LAK on r²SCAN geometries run on melt-quenched amorphous InGaZnO₄ (quench rate 270 K/ps), O atom (bonded to 2 Ga; 2.90 Å from the defect) at an O vacancy holding one H (charge +1; as H on metal; the missing O was bonded to 2 In and 1 Zn; nearest metals Zn at 1.9 Å, In at 2.1 Å, In at 2.3 Å, Ga at 3.2 Å and Ga at 3.3 Å) (remark: such values missed their lab check; a learned potential made the glass) finished: ¹⁷O quadrupolar coupling constant C_Q = 4.38 MHz
r²SCAN+rVV10//rev-vdW-DF2 run on adlayer of atomic Ti on Al-terminated γ-TiAl(110), periodic surface cell of 1.37 square nanometres (remark: not checked against measurements; lies above a mixture of thinner and denser layers in rev-vdW-DF2; the energy of spin polarization is rev-vdW-DF2's; the program warned about an electronic state; the slab's lower magnetic state isn't used) finished: adsorbate formation energy averaged over the layer, 7.3 nm⁻², taking Ti(s) as the zero of energy for Ti = 0.32 eV, adsorbate formation energy averaged over the layer, 8.8 nm⁻², taking Ti(s) as the zero of energy for Ti = 0.28 eV